Computed values

[LAK on r2SCAN geometries] amorphous InGaZnO4 generated with a cooling rate of 3 K/ps, H atom (neighbours Ga at 1.61 Å (which has 3 O), In at 2.02 Å (4 O); nearest O at 2.40 and 2.51 Å) at an O vacancy with one H 4.1 Å away (charge 0; as H on metal; the missing O was bonded to 1 In, 1 Ga and 1 Zn; the metals nearest to the vacant site are In at 2.2 Å, Zn at 2.3 Å, In at 2.5 Å, Zn at 2.5 Å and Zn at 3.2 Å) (remark: a learned potential made the glass; the structure isn't a minimum in HSE06; it may ionize in a larger cell; this form is never the stable one in HSE06): net s spin on the atom (in its PAW sphere) = 0.003 electrons